Computed values

With r²SCAN, we obtain for the (010) surface of monoclinic Ga2S3 (Cc) an ionization energy of 6.31 eV.
With r²SCAN+rVV10, we obtain for a (410) slab of MgCuAs (Pnma) an ionization energy of 4.49 eV.
In experiments on SiO2 (amorphous), the ionisation energy is 9.4 eV. With r²SCAN, we obtain for a (001) slab of rutile-type SiO₂ an ionization energy of 7.10 eV.
With r²SCAN, we obtain for a (130) slab of Bi₃InO₇ (C222₁) an ionization energy of 4.98 eV.
Calculations on the (010) surface of Mg3MoN4 (Pmn21) with r²SCAN yield an ionization energy of 4.78 eV.
Calculations on the (100) surface of Sr3Sn2Se7 (P21/c) with r²SCAN+rVV10 yield an ionization energy of 5.59 eV.
Calculations on a (11-20) slab of Mn₃WO₆ (R-3) with r²SCAN+U+rVV10 yield an ionization energy of 4.75 eV.
Calculations on a (111) slab of Cs₂TiS₃ (Cmcm) with r²SCAN+rVV10 yield an ionization energy of 4.59 eV.
Calculations on a (11-22) slab of LiBaAs (P-6m2) with r²SCAN+rVV10 yield an ionization energy of 3.52 eV.
Calculations on the (112) surface of CuAu-ordered InGaP2 (P-4m2) with r²SCAN yield an ionization energy of 5.45 eV.
With r²SCAN, we obtain for a (10-12) slab of CaAgP (P6₃/mmc) an ionization energy of 3.41 eV.
Calculations on a (001) slab of Sc₂Te₅O₁₃ (P-1) with r²SCAN+D4 yield an ionization energy of 5.74 eV.